DFT results

Task: estimate the r²SCAN+rVV10 result for plumbous oxide (PbO) in Pmn2_1.
Answer: density 9.901 g/cm³, mean distance to the nearest neighbour 2.225 Å, lattice constant a 3.494 Å, lattice constant b 6.044 Å, lattice constant c 3.546 Å and mean distance from Pb to its 3 nearest neighbours 2.328 Å
As measured, PbO (phase not stated) has a density of 9.35 g/cm³.

Q: What does DFT-HSE06 give for Zn2HfSnO6 in R3 ((2+2) SL)?
A: The density is 7.638 g/cm³, the mean distance to the nearest neighbour is 2.010 Å, the lattice constant a is 5.275 Å, the lattice constant c is 28.37 Å, the mean distance from Sn to its 6 nearest neighbours is 2.067 Å and the mean distance from Hf to its 6 nearest neighbours is 2.079 Å.

Task: estimate the DFT-r2SCAN result for Mg4NiPdAl2 in P-3m1 (2 + 2 superlattice).
Answer: density 3.786 g/cm³, mean distance to the nearest neighbour 2.660 Å, lattice constant a 4.328 Å, lattice constant c 17.10 Å, mean distance from Pd to its 11 nearest neighbours 2.786 Å and mean distance from Ni to its 11 nearest neighbours 2.754 Å

Task: estimate the DFT-r2SCAN result for ordered Nb3Te0.5S0.5 in P-3 ((3+3) SL).
Answer: density 8.625 g/cm³, mean distance to the nearest neighbour 2.651 Å, lattice constant a 7.311 Å, lattice constant c 8.947 Å, mean distance from Te to its 12 nearest neighbours 2.924 Å and mean distance from S to its 12 nearest neighbours 2.855 Å

Task: estimate the DFT-PBEsol result for Lu2NbVCo8 in P-4m2 ((1+1) SL) (remark: doubtful).
Answer: density 10.54 g/cm³

Q: What does DFT-r2SCAN give for Au3GaTe2Se2 in Cm ((2+2) SL)?
A: The density is 8.153 g/cm³, the mean distance to the nearest neighbour is 2.538 Å, the lattice constant a is 12.14 Å, the lattice constant b is 8.481 Å, the lattice constant c is 8.494 Å and the β of the conventional cell is 90.10 °.

Task: estimate the DFT-r2SCAN result for Ca2PtRhSi2 in P2_1/m ((2+2) SL).
Answer: density 6.066 g/cm³, mean distance to the nearest neighbour 2.634 Å, lattice constant a 7.251 Å, lattice constant b 4.047 Å, lattice constant c 8.103 Å and β of the conventional cell 90.03 °

Q: What does HSE06+D3 give for Al2SeSBr2 in Pm?
A: The density is 3.347 g/cm³, the mean distance to the nearest neighbour is 2.277 Å, the lattice constant a is 6.464 Å, the lattice constant b is 3.735 Å, the lattice constant c is 6.674 Å and the β of the conventional cell is 90.02 °.

Task: estimate the DFT-r2SCAN result for ordered Ta0.5Nb0.5N in Pmma ((1+1) SL).
Answer: density 11.80 g/cm³, mean distance to the nearest neighbour 2.206 Å, lattice constant a 5.602 Å, lattice constant b 2.959 Å, lattice constant c 5.127 Å and mean distance from Nb to its 6 nearest neighbours 2.209 Å

Task: estimate the DFT-PBEsol result for ZnCdSb2P2 in Pm ((1+1) SL).
Answer: density 6.294 g/cm³, mean distance to the nearest neighbour 2.642 Å, lattice constant a 5.756 Å, lattice constant b 3.702 Å, lattice constant c 6.429 Å and β of the conventional cell 111.5 °

Task: estimate the DFT-r2SCAN result for Cs4Cd4P2BiSb in P4mm (2 + 2 superlattice).
Answer: density 5.610 g/cm³, mean distance to the nearest neighbour 3.134 Å, mean distance from Bi to its 4 nearest neighbours 3.003 Å and mean distance from Sb to its 4 nearest neighbours 2.946 Å

Task: estimate the DFT-r2SCAN result for HfZrNi2Au2Si4 in P-4m2 (1 + 1 superlattice).
Answer: density 9.778 g/cm³, mean distance to the nearest neighbour 2.449 Å, lattice constant a 3.831 Å, lattice constant c 10.34 Å, mean distance from Zr to its 16 nearest neighbours 3.086 Å and mean distance from Hf to its 16 nearest neighbours 3.067 Å

Q: What does DFT-r2SCAN give for NbMoC2 in P63/mmc?
A: The density is 7.971 g/cm³, the mean distance to the nearest neighbour is 2.223 Å, the lattice constant a is 3.003 Å, the lattice constant c is 11.36 Å and the mean distance from C to its 6 nearest neighbours is 2.241 Å.

Task: estimate the DFT-r2SCAN result for Ti6SnPb in P-3 (3 + 3 superlattice).
Answer: density 7.021 g/cm³, mean distance to the nearest neighbour 2.700 Å, lattice constant a 7.427 Å, lattice constant c 9.106 Å, mean distance from Sn to its 12 nearest neighbours 2.902 Å and mean distance from Pb to its 12 nearest neighbours 2.973 Å

Task: estimate the DFT-r2SCAN result for ordered Zr0.5Ti0.5Ge2 in P2/c ((2+2) SL).
Answer: density 7.005 g/cm³, mean distance to the nearest neighbour 2.649 Å, lattice constant a 6.286 Å, lattice constant b 5.153 Å, lattice constant c 6.289 Å and β of the conventional cell 91.01 °

Task: estimate the DFT-r2SCAN result for CuAu-type copper indium selenide.
Answer: density 5.680 g/cm³, mean distance to the nearest neighbour 2.473 Å, lattice constant a 4.124 Å, lattice constant c 5.781 Å and mean distance from Se to its 4 nearest neighbours 2.522 Å
Experimentally, CuInSe2 (chalcopyrite, I-42d) has a density of 5.77 g/cm³.

Task: estimate the DFT-PBEsol result for Pt2Co3Cu3 in R-3m ((1+1) SL).
Answer: density 13.03 g/cm³, mean distance to the nearest neighbour 2.564 Å, lattice constant a 5.127 Å, lattice constant c 12.72 Å, mean distance from Cu to its 12 nearest neighbours 2.575 Å and mean distance from Co to its 12 nearest neighbours 2.575 Å

Task: estimate the DFT-r2SCAN result for Nb2Ir3Ru3 in P-6m2 ((1+1) SL).
Answer: density 15.09 g/cm³, mean distance to the nearest neighbour 2.727 Å, lattice constant a 5.525 Å, lattice constant c 4.437 Å, mean distance from Ru to its 12 nearest neighbours 2.745 Å and mean distance from Ir to its 12 nearest neighbours 2.746 Å

Q: What does r²SCAN+rVV10 give for MnPtSe2S2 in P2_1/m ((2+2) SL)?
A: The density is 6.500 g/cm³, the mean distance to the nearest neighbour is 2.415 Å, the lattice constant a is 6.125 Å, the lattice constant b is 3.558 Å, the lattice constant c is 11.07 Å and the β of the conventional cell is 90.39 °.

Task: estimate the DFT-r2SCAN result for TiVB2 in Pmc2_1 ((2+2) SL).
Answer: density 5.105 g/cm³, mean distance to the nearest neighbour 2.031 Å, lattice constant a 2.993 Å, lattice constant b 4.455 Å, lattice constant c 5.877 Å and mean distance from V to its 7 nearest neighbours 2.306 Å

Q: What does DFT-r2SCAN give for HfZrTi2Ir2 in Pmma ((2+2) SL)?
A: The density is 11.97 g/cm³, the mean distance to the nearest neighbour is 2.721 Å, the lattice constant a is 5.341 Å, the lattice constant b is 5.490 Å, the lattice constant c is 7.095 Å and the mean distance from Zr to its 16 nearest neighbours is 3.139 Å.

Task: estimate the DFT-r2SCAN result for NbIr3 in P6_3/mmc.
Answer: density 18.69 g/cm³, mean distance to the nearest neighbour 2.739 Å, lattice constant a 5.550 Å, lattice constant c 4.461 Å and mean distance from Nb to its 12 nearest neighbours 2.768 Å
As measured, NbIr3 (L12, Pm-3m) has a density of 18.8 g/cm³.

Task: estimate the DFT-r2SCAN result for Rb2Pt3Se2S2 in Cmmm ((2+2) SL).
Answer: density 6.777 g/cm³, mean distance to the nearest neighbour 2.690 Å, lattice constant a 6.496 Å, lattice constant b 11.13 Å, lattice constant c 13.27 Å and mean distance from S to its 3 nearest neighbours 2.369 Å

Q: What does DFT-r2SCAN give for Sr4CaCdN2Bi2 in P4/mmm ((1+1) SL)?
A: The density is 6.008 g/cm³, the mean distance to the nearest neighbour is 2.686 Å, the lattice constant a is 5.304 Å, the lattice constant c is 9.323 Å, the mean distance from Ca to its 2 nearest neighbours is 2.401 Å and the mean distance from Cd to its 2 nearest neighbours is 2.261 Å.

Task: estimate the DFT-PBEsol result for VFe2Si in F-43m (remark: doubtful).
Answer: density 6.995 g/cm³, mean distance to the nearest neighbour 2.450 Å, lattice constant a 5.658 Å and mean distance from Fe to its 8 nearest neighbours 2.450 Å

Q: What does DFT-PBEsol give for TiCo in Pm-3m?
A: The density is 6.981 g/cm³, the mean distance to the nearest neighbour is 2.546 Å, the lattice constant a is 2.940 Å and the mean distance from Co to its 12 nearest neighbours is 2.677 Å.
Experimentally, it has a = 2.996 Å (CsCl type (B2)).

Q: What does rev-vdW-DF2 give for NbVTe4 in P-3m1 ((1+1) SL)?
A: The density is 7.066 g/cm³, the mean distance to the nearest neighbour is 2.752 Å, the lattice constant a is 3.655 Å, the lattice constant c is 13.29 Å, the mean distance from Nb to its 6 nearest neighbours is 2.802 Å and the mean distance from V to its 6 nearest neighbours is 2.701 Å.

Q: What does DFT-PBEsol give for Ta3FeNi in Cmme ((2+2) SL)?
A: The density is 14.67 g/cm³, the mean distance to the nearest neighbour is 2.602 Å, the lattice constant a is 4.412 Å, the lattice constant b is 15.24 Å, the lattice constant c is 8.851 Å and the mean distance from Ni to its 9 nearest neighbours is 2.592 Å.

Q: What does DFT-r2SCAN give for ordered GeAs0.5P0.5 in Amm2 ((3+3) SL)?
A: The density is 5.447 g/cm³, the mean distance to the nearest neighbour is 2.440 Å, the lattice constant a is 15.28 Å, the lattice constant b is 5.126 Å, the lattice constant c is 5.868 Å and the mean distance from P to its 5 nearest neighbours is 2.539 Å.

Q: What does DFT-r2SCAN give for Ti3Pb in Pm-3n (remark: doubtful: the cells may be in different spin or electronic states, so their differences needn't come from the stated change)?
A: The density is 7.738 g/cm³, the mean distance to the nearest neighbour is 2.738 Å, the lattice constant a is 5.320 Å and the mean distance from Pb to its 12 nearest neighbours is 2.974 Å.

Q: What does DFT-r2SCAN give for TaCuNiPd in P2_1/m ((1+1) SL)?
A: The density is 12.52 g/cm³, the mean distance to the nearest neighbour is 2.589 Å, the lattice constant a is 4.598 Å, the lattice constant b is 4.442 Å, the lattice constant c is 5.320 Å and the β of the conventional cell is 90.68 °.

Q: What does DFT-r2SCAN give for In2GaAlSb2As2 in Cm ((2+2) SL)?
A: The density is 5.212 g/cm³, the mean distance to the nearest neighbour is 2.564 Å, the lattice constant a is 14.37 Å, the lattice constant b is 4.328 Å, the lattice constant c is 7.492 Å and the β of the conventional cell is 100.2 °.